Calculated properties

[PBEsol on rescaled r²SCAN geometries] CoSi2 (space group Fm-3m), free-standing 1.24 nm thick (100) film, 9 atomic layers, both faces Si-terminated, with 7.1 Cl atoms/nm² adsorbed in an ordered layer on the top face (remark: not checked against measurements): [E(slab + n Cl) − E(slab) − (n/2) E(Cl2)]/n without ZPE = -2.07 eV
[r2SCAN] NiAl (space group Pm-3m), free-standing 0.74 nm thick (111) film, 9 atomic layers, both faces Al-terminated, with 7.1 Cl atoms/nm² adsorbed in an ordered layer on the top face (remark: not checked against measurements): [E(slab + n Cl) − E(slab) − (n/2) E(Cl2)]/n without ZPE = -2.57 eV
[r2SCAN] Mo (space group Im-3m), free-standing 0.63 nm thick (100) film, 4 atomic layers, with 10.1 Cl atoms/nm² adsorbed in an ordered layer on the top face (remark: not checked against measurements; the adsorbed atoms are so close that they probably repel and overlap; for the clean film: magnetic here, unlike the bulk, perhaps spuriously): [E(slab + n Cl) − E(slab) − (n/2) E(Cl2)]/n without ZPE = -2.92 eV
[PBEsol on rescaled r²SCAN geometries] Al3Sc intermetallic (space group Pm-3m, #221), freestanding 1.02-nm-thick (100)-oriented thin film, 5 atomic layers, Al-terminated on both sides, ordered Cl adlayer of 6 atoms/nm² on the top surface (remark: not checked against measurements): [E(slab + n Cl) − E(slab) − (n/2) E(Cl2)]/n without ZPE = -2.32 eV
[PBEsol on rescaled r²SCAN geometries] Ru (space group P63/mmc, #194), freestanding 0.64-nm-thick (0001)-oriented thin film, 3-atomic-layer slab, ordered Cl adsorption on the top side at a coverage of 7.9 × 10¹⁴ atoms/cm² (remark: not checked against measurements; the adsorbed atoms are so close that they probably repel and overlap): [E(slab + n Cl) − E(slab) − (n/2) E(Cl2)]/n without ZPE = -1.77 eV
[r2SCAN] CuAl2 intermetallic (space group I4/mcm, #140), freestanding 0.57-nm-thick (110)-oriented thin film, 5 atomic planes, both surfaces truncated at the Al plane 1.35 Å above the next Al plane, ordered array of 4.9 Cl adatoms per nm² on the upper surface (remark: not checked against measurements): [E(slab + n Cl) − E(slab) − (n/2) E(Cl2)]/n without ZPE = -2.59 eV
[PBEsol on rescaled r²SCAN geometries] RuAl (space group Pm-3m), free-standing 1.04 nm thick (100) film, 7 atomic layers, both faces Al-terminated, with 5.6 Cl atoms/nm² adsorbed in an ordered layer on the top face (remark: not checked against measurements): [E(slab + n Cl) − E(slab) − (n/2) E(Cl2)]/n without ZPE = -2.45 eV